Computed values

- Pb2OClF (Cmme): hybrid DFT (HSE06) high-frequency dielectric constant 4.25, refraction index 2.06, n$_{max}$ − n$_{min}$ 0.083, reflectance R (hν < E$_{g}$) 0.120, electronic polarizability α$_{e}$ 13.1 Å³ per formula unit
- NbTiO$_{4}$ (C2/m, monoclinic): r²SCAN+U E above hull 0.0 meV atom⁻¹, crystal density 4.31 g/cm³